Computed values

We ran r2SCAN on an In atom (bonded to 6 O; 3.57 Å from the defect) at interstitial H (charge -1; as H on metal; nearest metals Zn at 1.6 Å, Ga at 2.0 Å, Zn at 2.2 Å, Zn at 2.8 Å and Ga at 2.9 Å) in melt-quenched amorphous InGaZnO₄ (quench rate 3 K/ps) (remark: such values missed their lab check, which had only other elements; a learned potential made the glass; usually not the lowest form at this charge) and found that its ¹¹⁵In nuclear quadrupole coupling constant (C_Q) is 180 MHz and its asymmetry parameter η of the electric field gradient tensor is 0.43. We ran r2SCAN on the nitrogen-on-oxygen substitutional defect in amorphous indium-gallium-zinc oxide (In:Ga:Zn molar ratio of 3:1:2) (in place of an O atom that had three In nearest neighbors at 2.07, 2.13 and 2.15 Å) (remark: a learned potential made the glass; not checked against measurements, and a related check on crystals missed; a single hole may be bound too weakly; one site in one model; includes a lasting rearrangement of the glass; in a larger cell the conduction band may take its electrons) and found that its correlation energy U including structural relaxation is 0.87 eV. We ran r2SCAN on an isolated Al adatom on C15-structured Al₂Ca(311) with Ca termination (unreconstructed surface, lowest-energy termination) (remark: this method missed its lab check on pure metals' adatoms; a lower path may exist; this ideal face wouldn't be stable in equilibrium) and found that its migration energy perpendicular to [0-11] is 1.50 eV. We ran r2SCAN on Se-doped GaAs (F-43m, 6.9×10²⁰ cm⁻³, 3.12% of As sites substituted) (host at its undoped r2SCAN lattice constants, with an ordered array of neutral impurities) (remark: the same calculation in HSE06 missed its lab check) and found that its spin-orbit-induced relative change in m*_opt of the undoped host at equivalent rigid-band electron doping is 0.0 %.